First-principles data

We ran r²SCAN on BeGeN2 [I-42d] (remark: signs depend on the cell's orientation) and found that its lattice contribution to the linear electro-optic coefficient r63 is 0.54 pm/V and its lattice contribution to the linear electro-optic coefficient r41 is 0.62 pm/V.
When Cu2Al2SeS3 [C2] is calculated with r²SCAN (remark: signs depend on the cell's orientation), the lattice contribution to the linear electro-optic coefficient r32 is 0.46 pm/V.
When tetragonal Al2CS [P-4m2] is calculated with r²SCAN (remark: signs depend on the cell's orientation), the lattice contribution to the linear electro-optic coefficient r51 is 0.44 pm/V and the lattice contribution to the linear electro-optic coefficient r13 is 0.47 pm/V.
We ran r²SCAN on B3 beryllium selenide (remark: signs depend on the cell's orientation) and found that its lattice contribution to the linear electro-optic coefficient r41 is 0.80 pm/V.